Calculated properties

| Crystal | Space group | Functional | Result | experimental value |
|---|---|---|---|---|
| tetragonal CdAu4Ag4 | No. 139 | r2SCAN | ρ 13.93 g/cm^3; energy relative to competing phases 8 meV/atom; cohesive energy (E_coh) 3.02 eV/atom; density of states at the Fermi level 0.29 per eV per atom | - |
| monoclinic LuLi3At6 | No. 5 | r²SCAN+rVV10 | ρ 6.83 g/cm^3 | - |
| monoclinic AlGaHgSiAs4 | No. 7 | r²SCAN+rVV10 | ρ 5.61 g/cm^3; energy relative to competing phases 31 meV/atom; cohesive energy (E_coh) 3.34 eV/atom | - |
| cubic Hf3ScC4 | No. 221 | PBEsol | ρ 10.69 g/cm^3; energy relative to competing phases 48 meV/atom; density of states at the Fermi level 0.26 per eV per atom | - |
| cubic NiScLiSi | No. 216 | r2SCAN | ρ 4.40 g/cm^3; energy relative to competing phases 26 meV/atom; cohesive energy (E_coh) 4.39 eV/atom | - |
| trigonal NpNaSbO6 | No. 149 | r2SCAN | ρ 6.17 g/cm^3; energy relative to competing phases 138 meV/atom; cohesive energy (E_coh) 4.96 eV/atom | - |
| GeP | R-3m | r2SCAN | ρ 3.79 g/cm^3; cohesive energy (E_coh) 3.64 eV/atom | GeP (tetragonal high-pressure phase (distorted NaCl), quenched, I4mm): density = 4.9 g/cm³ (X-ray density) |
| tetragonal Ga2VNb5 | No. 115 | r2SCAN | ρ 8.10 g/cm^3; energy relative to competing phases 68 meV/atom; cohesive energy (E_coh) 5.52 eV/atom; density of states at the Fermi level 1.12 per eV per atom | - |
| trigonal TiAl2FeN4 | No. 156 | r2SCAN | ρ 4.31 g/cm^3; energy relative to competing phases 32 meV/atom; cohesive energy (E_coh) 5.77 eV/atom; density of states at the Fermi level 0.15 per eV per atom | - |
| tetragonal Bi2CdIr2Zr | No. 122 | r²SCAN+rVV10 | ρ 12.43 g/cm^3; energy relative to competing phases 152 meV/atom; cohesive energy (E_coh) 4.91 eV/atom; density of states at the Fermi level 0.43 per eV per atom | - |
| monoclinic HgTe3 | No. 5 | r²SCAN+rVV10 | ρ 7.49 g/cm^3; energy relative to competing phases 15 meV/atom; cohesive energy (E_coh) 2.10 eV/atom | - |
| orthorhombic Cs3PO4 (cesium orthophosphate) | No. 62 | r2SCAN | ρ 4.69 g/cm^3; energy relative to competing phases 7 meV/atom; cohesive energy (E_coh) 4.44 eV/atom | - |